Calculated properties

Li2ThGeSe4 (P2/m) / r²SCAN / mean Bader basin volume (Li): 4.2 Å³ / mean Bader basin volume (Th): 21.7 Å³ / mean Bader basin volume (Ge): 18.5 Å³ / mean Bader basin volume (Se): 35.3 Å³
In5Ga (Cmmm) / r²SCAN / mean Bader basin volume (In): 25.5 Å³ / mean Bader basin volume (Ga): 22.6 Å³
Sr2MgF6 (I4/mmm) / r²SCAN / mean Bader basin volume (Sr): 16.8 Å³ / mean Bader basin volume (Mg): 4.2 Å³ / mean Bader basin volume (F): 13.6 Å³
MnSbO4 (Cm) / r2SCAN+U / mean Bader basin volume (Mn): 8.2 Å³ / mean Bader basin volume (Sb): 9.1 Å³ / mean Bader basin volume (O): 14.2 Å³
C16H11FO4 (P-1) / r2SCAN+rVV10 / mean Bader basin volume (C): 9.8 Å³ / mean Bader basin volume (H): 5.8 Å³ / mean Bader basin volume (O): 15.3 Å³ / mean Bader basin volume (F): 15.8 Å³
KCuSe3 (C2/c) / r2SCAN+rVV10 / mean Bader basin volume (K): 20.6 Å³ / mean Bader basin volume (Cu): 13.4 Å³ / mean Bader basin volume (Se): 28.7 Å³
YSc2Te4 (C2/m) / r2SCAN+rVV10 / mean Bader basin volume (Y): 16.6 Å³ / mean Bader basin volume (Sc): 12.1 Å³ / mean Bader basin volume (Te): 43.0 Å³
Na3USe4 (Cmmm) / r2SCAN+rVV10 / mean Bader basin volume (Na): 9.5 Å³ / mean Bader basin volume (U): 19.9 Å³ / mean Bader basin volume (Se): 38.3 Å³